Compound & Space group & Case & Theory & Result \\
\hline
hexagonal Cu3 Mg1 Zn2 & P6$_{3}$/mmc & - & PET-OMat-S (machine-learned potential) & lowest zone-center optical phonon frequency (negative if imaginary) 45.29 cm^-1 \\
HfMoGe & Pnma & (100) surface, 13.9 Å film & GGA-PBEsol & surface energy γ 2.9 J/m2 \\